Computed values

Arsenic at the nitrogen position (site 2 of 4) in Hf5ZrN6 [#10] (1 out of 12) was studied in DFT-PBEsol, where its mean density of states in a window of roughly ±0.4 eV centred on E_F equals 0.296 states/eV per atom. Within DFT-PBEsol, a neutral C-on-W antisite (site 2 of 2) in WSiC2 [P3m1] (32-atom cell) is found to have a mean density of states in a window of roughly ±0.4 eV centred on E_F of 0.300 states/eV per atom.